Calculated properties

clean Cu(111), reaction Hf(OiPr)4 → C12H27HfO4* + H* (by C-H scission; Hf(OiPr)4 = tetraisopropoxohafnium) at a full inhibitor layer of acetic acid (bound by AcOH → C2H3O2* + ½ H2; 6.7 per nm²), less one molecule per cell,, 1.48 nm² surface unit cell by r2SCAN+rVV10 (remark: the inhibitors move aside, over an unknown barrier) → q_Bader of the reacting C atom at the transition state 0.82 e, q_Bader of the reacting H atom at the transition state -0.20 e
bare c-TaN(100) (distorted), reaction Ru(C6H6)(chd) → C12H13Ru* + H* (by C-H scission, on the surface's metal atoms; Ru(C6H6)(chd) = (benzene)(1,3-cyclohexadiene)ruthenium), 1.54 nm² surface unit cell by r2SCAN+rVV10 (remark: a structure isn't fully relaxed; the ideal slab's distortion is peculiar to this cell) → q_Bader of the reacting C atom at the transition state -0.41 e, q_Bader of the reacting H atom at the transition state -0.10 e
clean W(110), reaction Mo(cht)(CO)3 → C10H7MoO3* + H* (by C-H scission; Mo(cht)(CO)3 = tricarbonyl(cycloheptatriene)molybdenum) at a full inhibitor layer of ethanol (bound by EtOH → C2H5O* + ½ H2; 6.7 per nm²), 1.48 nm² surface unit cell by r2SCAN+rVV10 (remark: an unconfirmed saddle; the inhibitors move aside, over an unknown barrier) → q_Bader of the reacting C atom at the transition state -0.06 e, q_Bader of the reacting H atom at the transition state -0.20 e
clean Mo(110), reaction Mo(cht)(CO)3 → Mo(cht)(CO)2* + CO* (Mo(cht)(CO)3 = tricarbonyl(cycloheptatriene)molybdenum) at a full inhibitor layer of acetic acid (bound by AcOH → C2H3O* + O* + ½ H2; 3.9 per nm²), less one molecule per cell,, 1.54 nm² surface unit cell by r2SCAN+rVV10 → q_Bader of the reacting C atom at the transition state -0.13 e
clean Co(0001), reaction C2H5O* → C2H4O + H* at a full inhibitor layer of ethanol (bound by EtOH → C2H5O* + ½ H2; 5.4 per nm²), 1.47 nm² surface unit cell by r2SCAN+rVV10 → q_Bader of the reacting C atom at the transition state 0.51 e, q_Bader of the reacting O atom at the transition state -1.17 e, q_Bader of the reacting H atom at the transition state -0.14 e
clean Ru(0001), reaction Ru(EtCp)2 → C14H17Ru* + H* (by C-H scission; Ru(EtCp)2 = bis(ethylcyclopentadienyl)ruthenium) at a full inhibitor layer of pinacolborane (bound by HBpin → BC6H12O2* + ½ H2; 2.5 per nm²), 1.57 nm² surface unit cell by r2SCAN+rVV10 → q_Bader of the reacting C atom at the transition state -0.17 e, q_Bader of the reacting H atom at the transition state -0.05 e